{"formula": "(101)-oriented alpha-cristobalite SiO2 with a silanol number of 4.9 OH/nm2 (all single silanols)", "case": "reaction O-AlMe(OiPr)* + H2O → O-AlMe(OH)* + iPrOH (co-reactant's ligand exchange; following O-H* + AlMe2(OiPr) → O-AlMe(OiPr)* + CH4; the grafted Al is bonded to one O and one OH of the surface), 1.63 nm² cell", "xc": "r2SCAN+rVV10", "ZPE correction to the activation energy relative to the adsorbed state [eV]": -0.13, "ΔE_ZPE of the TS, referenced to infinitely separated reactants [eV]": -0.02, "zero-point contribution to the reaction energy, with reactants and products each at infinite separation [eV]": 0.07}
{"formula": "HfC (hafnium carbide)", "sg": "Fm-3m", "case": "vacancy-mediated migration of Zn, on C's site, paired with a vacancy of C", "xc": "RPBE on r2SCAN geometries", "remark": "not checked against measurements; activation energies built on it missed their lab check", "migration energy for three-dimensional diffusion [eV]": 3.48, "highest transition-state energy among the impurity hops, referenced to the ground-state impurity–vacancy complex [eV]": 1.93}
{"formula": "hydroxylated m-ZrO2(-111) with 4.5 bridging OH groups per nm²", "case": "reaction O-H* + Ta(NtBu)(NEt2)3 → O-Ta(NtBu)(NEt2)2* + HNEt2 (first ligand exchange), 1.33 nm² cell", "xc": "r2SCAN+rVV10", "Ta-O internuclear distance across the new bond in the optimized product structure [Å]": 1.93}
{"formula": "single Mn adatom on 1L-MoTe2", "xc": "transition-state theory on r2SCAN+rVV10", "remark": "this method missed its lab check on barriers", "per-path rate constant for hopping in the lowest-barrier direction at 25 °C [s⁻¹]": 3.1e+08, "per-path rate constant for hopping in the lowest-barrier direction at 100 °C [s⁻¹]": 2.1e+09, "per-path rate constant for hopping in the lowest-barrier direction at 250 °C [s⁻¹]": 1.9e+10, "per-path rate constant for hopping in the lowest-barrier direction at 400 °C [s⁻¹]": 6.4e+10}
{"formula": "Si(111), with one OH on each top Si atom", "case": "etch step (*Si)3Si(OH) + HF(g) + HF(g) → (*Si)3SiF + HF(g) + H2O(g) (HF replacing OH, with a second HF as the proton's relay), 1.15 nm² cell", "xc": "r2SCAN+rVV10", "remark": "so low a frequency is only rough", "TS imaginary frequency (lower bound) [cm⁻¹]": 153}
{"formula": "transition state in the aqueous cleavage of the Si-O bond of Si(C2H5)(CH3)2-OSiH3 (a cluster model of a silylated oxide or low-k film) by HF with H3O⁺", "case": "3 further explicit waters, etchant at 1 mol/L, its parts already together, direct path with no adduct; at this point: Si-F forms, Si-O breaks and 3 H transfers", "xc": "B3LYP-D4/C-PCM", "interatomic distance r(Si-O) for the bond to the departing group [Å]": 1.911, "modulus of the imaginary frequency ω_i [cm⁻¹]": 254, "Si-F distance (forming bond) [Å]": 2.199, "angle between the forming bond and the leaving-group bond [°]": 179}
{"formula": "Σ5 (110)/(7-10)[001] asymmetric tilt grain boundary in bcc Fe", "xc": "DFT-PBEsol", "remark": "not checked against measurements; the boundary has opposed moments; the cleaved cell has opposed moments", "work of separation per unit area [J m-2]": 4.07}
{"formula": "amorphous In-Ga-Zn oxide (In:Ga:Zn = 5:1:3)", "case": "In atom (bonded to 5 O at 2.05 to 2.38 Å), defect-free, quenched sample 5", "xc": "DFT-r2SCAN", "remark": "such values missed their lab check, which had only other elements; a learned potential made the glass; the sign means little, as η is near 1", "nuclear quadrupole interaction constant C_Q(¹¹⁵In) [MHz]": -248, "η_Q": 0.99}
{"formula": "Ge(111) whose top-layer Ge atoms each carry one F", "case": "etch step (*Ge)2GeF2 + Cl2(g) → (*Ge)GeClF2 + *GeCl (Cl2 breaking the Ge-Ge back bond; once the site has reacted with 1 F2), 1.25 nm² cell", "xc": "rev-vdW-DF2//r2SCAN+rVV10", "remark": "not checked against measurements; an adsorbed atom starts beneath the surface; other bonds change too", "ΔE_rxn (separated reactants → product) [eV]": -1.47}
{"formula": "Ti5Si3 (pentatitanium trisilicide)", "sg": "P63/mcm", "case": "N(i) diffusion, in the fastest direction, along [001], under 1 bar of N2, as if the solution stayed dilute and no compound formed", "xc": "RPBE + harmonic transition-state theory on rescaled r2SCAN geometries and vibrations", "remark": "not checked against measurements; beyond the dilute limit, so only a formal value", "log10 permeability in atoms/(m·s) at 100 °C": 21.3, "log10 permeability in atoms/(m·s) at 400 °C": 19.5, "log10 permeability in atoms/(m·s) at 800 °C": 18.8}
{"formula": "adsorbed AlH(CH3)I → adsorbed AlH(CH3) + adsorbed I on θ-CuAl2(101) with Al/Cu termination", "xc": "optB88-vdW//rev-vdW-DF2", "remark": "this method puts whole depositions too far uphill", "reaction energy E_rxn, non-interacting separate adsorbates [eV]": -0.07}
{"formula": "surface reaction cyclo[C(CH3)(SiI3)CHCHCHCH]* -> cyclo[C(CH3)(SiI2)CHCHCHCH]* + I* on Si-terminated ZrSi2(021) (cell setting with c < a < b)", "xc": "RPBE//rev-vdW-DF2", "remark": "the reactant is unbound in this method, so this means little", "intrinsic activation energy of the surface step, from the adsorbed reactant [eV]": 0.40}
{"formula": "amorphous Ga-Zn-O with Ga:Zn = 1:2", "case": "O atom (neighbours Ga at 1.86 Å (which has 4 O), Zn at 2.02 Å (3 O), Zn at 2.03 Å (5 O), Zn at 2.15 Å (4 O); 2.67 Å from the defect) at an O vacancy (charge 0; the missing O was bonded to 1 Ga and 3 Zn; nearest metals Zn at 1.5 Å, Ga at 1.7 Å, Zn at 2.2 Å, Zn at 2.2 Å and Zn at 3.3 Å)", "xc": "r2SCAN ΔSCF", "remark": "not checked against measurements; a learned potential made the glass", "O 1s core-level binding energy shift relative to the O average in the defect-free film [eV]": -0.34}
{"formula": "adsorbate-free Cu(111)", "case": "band of the C-O stretch of CO bonded to Mo (the higher in wavenumber of 2 such; one mode per cell) at the reacting site after the step Mo(CO)6 → Mo(CO)5* + CO*, 0.9 nm² cell", "xc": "DFT-PBEsol", "remark": "not checked against measurements; the product may have lower forms", "integrated IR absorption intensity per cell, polarised along the surface normal [km/mol]": 610}
{"formula": "amorphous In-Zn-O with In:Zn = 1:5", "case": "O atom (bonded to 1 In and 3 Zn; 3.10 Å from the defect) at an O vacancy (charge +2; the missing O was bonded to 4 Zn; nearest metals Zn at 1.9 Å, Zn at 1.9 Å, Zn at 2.1 Å, Zn at 2.3 Å and Zn at 3.4 Å)", "xc": "HSE06 on r2SCAN geometries", "remark": "such values missed their lab check; a learned potential made the glass; includes a lasting rearrangement of the glass; the sign means little, as η is near 1", "¹⁷O C_Q [MHz]": 0.55}
{"formula": "rutile germanium dioxide", "sg": "P42/mnm", "case": "substitutional Rh on the Ge site, net spin 2 μB at charge +1 and 1 μB at charge 0", "xc": "HISS", "remark": "such values missed their lab check", "E_em^vert (e⁻ capture, initial q = +1) [eV]": 3.40, "vertical photoionization energy for electron emission from charge state 0 [eV]": 4.92, "vertical transition energy for radiative hole capture, initial charge state 0 [eV]": 0.12, "vertical absorption energy for exciting a valence band electron to the defect at charge +1 [eV]": 1.64}